HSE06 gives In$_{2}$Ti$_{6}$ON (space group Fm$\bar{3}$m) (remark: doubtful: it includes the strain energy of another functional's geometry) an E$_{mix}$ (ref. Ti$_{3}$InN and Ti$_{3}$InO, both Pm$\bar{3}$m) of -11.02 meV atom⁻¹.